- PrInO3 in Pnma, Mg on Pr's site: r²SCAN with HSE06 band edges 300 K emission peak width (FWHM) for capture of a CBM electron by the 0 charge state 0.67 eV
- ordered inverse spinel TiZn2O4, oxygen monovacancy, Wyckoff 8d, x = 0.02, y = 0.26, z = 0.25: r²SCAN with HSE06 band edges (remark: further charges may be stable) full width at half maximum of the emission band at 300 K for hole capture at charge 0 0.67 eV
- benitoite-type MgKP3O9, interstitial magnesium: HSE06 hybrid DFT (remark: further charges may be stable) (+/2+) level relative to the valence band maximum 5.32 eV, (+/2+) level's depth below the conduction band minimum 1.69 eV
- In2F3 in C2/m, monoclinic, (100) facet, In termination above F, from the bulk band edges: HSE06 hybrid DFT electron affinity (EA) 3.25 eV
- CrTeCl in P3m1: r²SCAN+rVV10 magnitude of m_s(Cr) with SOC 3.10 μB, magnitude of m_s(Te) with SOC 0.23 μB
- ReFeCa2O6 in P2_1/c, monoclinic: r2SCAN meta-GGA closest Re–O contact distance 1.93 angstrom, closest Fe–O contact distance 2.02 angstrom, closest Ca–O contact distance 2.33 angstrom
- BaTeS3 in Pnma, (011) surface, ending in S over Ba, from the bulk band edges: HSE06 hybrid DFT IP 5.26 eV
- 4H-SiC, defect pair of a silicon monovacancy and a scandium-for-silicon substitution: HSE06 hybrid DFT (remark: Sc_Si–v_Si(-4) may not be converged; Sc_Si–v_Si can rearrange into a lower defect; v_Si can rearrange into a lower defect) pair binding energy (positive if bound) for (Sc(Si)–V(Si)) (q = -4) formed from Sc(Si) (q = -1) + V(Si) (q = -3) -0.90 eV
- GaSe0.886Te0.114 in P6_3/mmc, hexagonal, random solid solution: r²SCAN+rVV10 average volume per atom 25.4 Å^3/atom
- La3SrTe4 in Cmmm, orthorhombic, (201) facet, La3SrTe4 termination above La3SrTe4: r²SCAN+rVV10 surface relaxation Δz of the outer La atoms (relative to the slab center, outward positive) -0.24 angstrom, surface relaxation Δz of the outer Sr atoms (relative to the slab center, outward positive) -0.09 angstrom
- La5N4F in Immm, (011) surface, ending in half a plane of F over La: r2SCAN meta-GGA direction-averaged surface stress (tensile positive) 1.4 N/m
- LaRu2As2 in I4/mmm, dilute Mn solute: r2SCAN meta-GGA (remark: it replaces Ru; with a chemical potential of 0.0 eV for the replaced atom) dissolution energy from the elemental solute 0.43 eV